Simulation summary

r2SCAN+rVV10 predicts that YSb$_{3}$Te$_{6}$ in P2$_{1}$/m, monoclinic has a lattice thermal conductivity along the most conductive direction at room temperature (BTE, r2SCAN) of 1.46 W/(m K).
r2SCAN predicts that Sc$_{5}$GeS$_{4}$ in I4/m, tetragonal has a crystallographic density D$_{x}$ of 3.85 g/cm³, a ΔE vs. competing phases of 5 meV per atom, a cohesive energy (E$_{coh}$) of 5.49 eV atom⁻¹ and a DOS at E$_{F}$ of 0.41 per eV per atom.
r2SCAN gives La$_{3}$Te in Pnma, orthorhombic an elastic shear modulus of 15 GPa and a Young's modulus of elasticity of 39 GPa.
the Bethe-Salpeter equation (on r2SCAN's bands, from G0W0's gap) gives Hf$_{3}$SnO$_{8}$ in P1, triclinic (gap: G0W0) a computed excitation energy of the lowest bright exciton (using the G0W0 quasiparticle gap) of 5.43 eV.
r2SCAN, with independent particles gives Ta$_{2}$Co$_{6}$B in Fm$\bar{3}$m, cubic a k$_{film}$(193 nm) of 2.44 and a 193 nm refractive index (RI) of the film of 1.50.
r2SCAN, for the best-conducting or the mean polarisation gives C49 TiSi2 in Cmcm (remark: above a zero of ε1 at 0.69 eV that is too damped to count) a lowest plasmon energy for the most conductive or the average polarisation of 19.16 eV.
r2SCAN with independent particles and HSE06's gap, at long wavelengths predicts that NaGaTeO$_{5}$ in C2/c, monoclinic (gap: HSE06, wavelength: 589, thickness: 500) has a static refractive index in the independent-particle approximation of 1.778 and a zero-frequency birefringence at the independent-particle level of 0.015.
r2SCAN gives BaGeS$_{3}$ in P2$_{1}$/c, monoclinic a compression modulus of 28 GPa.
HSE06 gives cubic GaMo$_{4}$S$_{8}$ a computed min. direct gap of 0.86 eV.
r2SCAN gives the PrMo$_{2}$Si$_{2}$C(112) surface in P4/mmm, tetragonal a surface formation energy of 1.8 J/m^2.
r2SCAN gives Mg4AuHg in Pmc21 a formation enthalpy of -0.4 eV atom⁻¹.
r2SCAN gives Na$_{4}$Zn$_{3}$S$_{5}$ in C2, monoclinic a crystallographic density D$_{x}$ of 2.99 g/cm³, a ΔE vs. competing phases of 69 meV per atom and a cohesive energy (E$_{coh}$) of 3.04 eV atom⁻¹.
r2SCAN gives Sc$_{3}$SeS$_{2}$ in P6$_{3}$/mmc, hexagonal a crystallographic density D$_{x}$ of 4.14 g/cm³, a ΔE vs. competing phases of 28 meV per atom and a DOS at E$_{F}$ of 0.63 per eV per atom.
r2SCAN gives ZrGe$_{2}$ in Cmcm, orthorhombic a transport spin polarisation P$_{t}$ (negative for minority spin) of 0.00 %, a smallest principal plasma frequency of 2.16 eV, a maximum directional plasma frequency ω$_{p}$,max of 4.08 eV, a ρλ figure of merit of 25.3 10⁻¹⁶ Ω m², a product of bulk resistivity and mean free path along the most favourable axis of 18.7 10⁻¹⁶ Ω m² and a ρ$_{0λ}$ along the worst transport axis of 56.0 10⁻¹⁶ Ω m².
r2SCAN+rVV10 gives YSbSe$_{3}$ in Pnma, orthorhombic a computed band gap of 1.1 eV.
r2SCANh gives Ga$_{2}$VO$_{4}$ in Imma, orthorhombic a largest local moment of 2.15 μ_B and a saturation magnetization of 0.00 T.